DFT results

compound; theory; remark; result
Ge31Se19S50 glass (at.%); r²SCAN+rVV10; a learned potential made the glass; "volumetric mass density 3.031 g/cc; Young's modulus 14.6 GPa; average CN 2.62; bond length (mean) 2.269 Å; energy of formation ΔE_f -0.248 eV atom⁻¹"
(SnO2)0.49(SiO2)0.3(ZnO)0.21 glass; r²SCAN with HSE06's shift; a learned potential made the glass; index of refraction (n) for 633 nm light 1.879
(Al2O3)0.361(SiO2)0.476(ZnO)0.163 glass; r²SCAN with HSE06's shift; a learned potential made the glass; "computed E_g (Tauc) 5.20 eV; index of refraction (n) for 633 nm light 1.626"
(SiO2)0.773(La2O3)0.227 glass; r2SCAN; a learned potential made the glass; dielectric constant κ (static) 10.7
(ZrO2)0.675(Al2O3)0.199(Y2O3)0.126 glass; r²SCAN+rVV10; a learned potential made the glass; "volumetric mass density 4.858 g/cc; Young's modulus 139 GPa; average number of nearest neighbors per cation 5.97; bond length (mean) 2.094 Å; energy of formation ΔE_f -3.58 eV atom⁻¹"
(SnO2)0.736(ZnO)0.228(Ga2O3)0.036 glass; r²SCAN with HSE06's shift; a learned potential made the glass; index of refraction (n) for 633 nm light 2.044
Si16As45Se39 glass (at.%); r²SCAN with HSE06's shift; a learned potential made the glass; index of refraction (n) for 1550 nm light 2.778
(Al2O3)0.316(CaO)0.395(SiO2)0.289 glass; r²SCAN+rVV10; a learned potential made the glass; "volumetric mass density 2.873 g/cc; Young's modulus 89.8 GPa; average number of nearest neighbors per cation 4.78; bond length (mean) 1.991 Å; energy of formation ΔE_f -3.23 eV atom⁻¹"
Si78H22 glass (mass density 2.163 g cm⁻³); r2SCAN; a learned potential made the glass; dielectric constant κ (static) 15.1
(SiO2)0.802(La2O3)0.12(Al2O3)0.078 glass; r²SCAN+rVV10; a learned potential made the glass; "volumetric mass density 3.232 g/cc; Young's modulus 69.3 GPa; average number of nearest neighbors per cation 4.56; bond length (mean) 1.910 Å; energy of formation ΔE_f -3.17 eV atom⁻¹"
(La2O3)0.835(ZrO2)0.165 glass; r²SCAN+rVV10; a learned potential made the glass; "volumetric mass density 6.139 g/cc; Young's modulus 80.2 GPa; average number of nearest neighbors per cation 6.30; bond length (mean) 2.423 Å; energy of formation ΔE_f -3.66 eV atom⁻¹"
(In2O3)0.399(GeO2)0.364(SnO2)0.238 glass; r2SCAN; a learned potential made the glass; dielectric constant κ (static) 13.6
In2O3–SnO2–Ga2O3 glass (58 mol% In2O3, 31.9 mol% SnO2, 10.1 mol% Ga2O3); r2SCAN; a learned potential made the glass; dielectric constant κ (static) 15.6
(Al2O3)0.418(ZrO2)0.241(TiO2)0.227(SrO)0.113 glass; r²SCAN+rVV10; a learned potential made the glass; "volumetric mass density 3.827 g/cc; Young's modulus 127 GPa; average number of nearest neighbors per cation 5.19; bond length (mean) 1.979 Å; energy of formation ΔE_f -3.33 eV atom⁻¹"
amorphous Ni35Co27Fe27Zr11; r2SCAN; a learned potential made the glass; "volumetric mass density 8.266 g/cc; average CN 12.4; bond length (mean) 2.596 Å; energy of formation ΔE_f -0.0373 eV atom⁻¹"
amorphous Si53Mg47 oxynitride with 53% N; r2SCAN; a learned potential made the glass; dielectric constant κ (static) 9.74
(SiO2)0.695(Al2O3)0.198(SrO)0.108 glass; r²SCAN with HSE06's shift; a learned potential made the glass; "computed E_g (Tauc) 6.61 eV; index of refraction (n) for 633 nm light 1.546"
(Al2O3)0.66(La2O3)0.22(Y2O3)0.12 glass; r²SCAN+rVV10; a learned potential made the glass; "volumetric mass density 4.220 g/cc; Young's modulus 108 GPa; average number of nearest neighbors per cation 5.16; bond length (mean) 2.081 Å; energy of formation ΔE_f -3.43 eV atom⁻¹"
amorphous In65Zn27Ga8 oxide; r2SCAN; a learned potential made the glass; dielectric constant κ (static) 16.6
amorphous As37Ge24Se39; r²SCAN with HSE06's shift; a learned potential made the glass; index of refraction (n) for 1550 nm light 3.184
(TiO2)0.693(La2O3)0.307 glass; r²SCAN with HSE06's shift; a learned potential made the glass; "computed E_g (Tauc) 4.40 eV; index of refraction (n) for 633 nm light 2.174"
amorphous Ge32Se34Te34; r²SCAN with HSE06's shift; "a learned potential made the glass; this method failed a lab check: Tauc gap, between like materials"; computed E_g (Tauc) 0.845 eV
In2O3–Ga2O3–ZnO glass (46.7 mol% In2O3, 20 mol% Ga2O3, 33.3 mol% ZnO); r²SCAN+rVV10; a learned potential made the glass; "volumetric mass density 6.253 g/cc; Young's modulus 103 GPa; average number of nearest neighbors per cation 5.07; bond length (mean) 2.069 Å; energy of formation ΔE_f -1.79 eV atom⁻¹"
(HfO2)0.485(La2O3)0.22(Sc2O3)0.212(Ta2O5)0.083 glass; r²SCAN with HSE06's shift; a learned potential made the glass; "computed E_g (Tauc) 5.24 eV; index of refraction (n) for 633 nm light 2.090"